According to r²SCAN, tetragonal Nb3P [I-4, #82] has a Nb 4d orbital occupancy per atom of 4.3, an occupied Nb 4d band center relative to the Fermi level of -2.30 eV, a P 3p orbital occupancy per atom of 3.5 and an occupied P 3p band center relative to the Fermi level of -4.93 eV.

At the r²SCAN level, hexagonal GdPd2Al3 [P6/mmm, #191] shows a Gd 5d orbital occupancy per atom of 2.1, an occupied Gd 5d band center relative to the Fermi level of -2.22 eV, a Gd 4f orbital occupancy per atom of 7.0, an occupied Gd 4f band center relative to the Fermi level of -5.26 eV, a Pd 4d orbital occupancy per atom of 9.3 and an occupied Pd 4d band center relative to the Fermi level of -3.72 eV.

At the r2SCAN+rVV10 level, TlBiSnTe3 [P21/m] shows a Sn 5s orbital occupancy per atom of 1.7, an occupied Sn 5s band center relative to the valence band maximum of -6.72 eV, a Sn 5p orbital occupancy per atom of 2.2, a Te 5s orbital occupancy per atom of 1.8, an occupied Te 5s band center relative to the valence band maximum of -11.09 eV and a Te 5p orbital occupancy per atom of 4.3.

At the r²SCAN level, tetragonal Zr3Mo [P4/mmm, #123] shows a Zr 4d orbital occupancy per atom of 3.1, an occupied Zr 4d band center relative to the Fermi level of -1.42 eV, a Mo 4d orbital occupancy per atom of 5.4 and an occupied Mo 4d band center relative to the Fermi level of -1.55 eV.

According to r²SCAN, FePd8 [I4/mmm] has a Fe 3d orbital occupancy per atom of 6.3, an occupied Fe 3d band center relative to the Fermi level of -4.08 eV, a Pd 4d orbital occupancy per atom of 9.3 and an occupied Pd 4d band center relative to the Fermi level of -2.72 eV.

According to r²SCAN, YTiGe4 [Amm2] has a Ge 4p orbital occupancy per atom of 2.8 and an occupied Ge 4p band center relative to the Fermi level of -3.33 eV.

At the r²SCAN level, hexagonal Ti2PtAuAl2 [P-6m2, #187] shows an Al 3p orbital occupancy per atom of 2.6 and an occupied Al 3p band center relative to the Fermi level of -3.53 eV.

At the r2SCAN+U level, trigonal Ba3PuZr2O9 [P-3m1, #164] shows a Ba 5p orbital occupancy per atom of 5.9, an occupied Ba 5p band center relative to the valence band maximum of -12.03 eV, a Pu 6d orbital occupancy per atom of 1.5, an occupied Pu 6d band center relative to the valence band maximum of -3.55 eV, a Pu 5f orbital occupancy per atom of 4.8 and an occupied Pu 5f band center relative to the valence band maximum of -1.13 eV.